First-principles data

Lu2AsTe in No. 156 by HSE06 (remark: doubtful: it includes the strain energy of another functional's geometry) -> energy relative to the P63/mmc order 54.46 meV/atom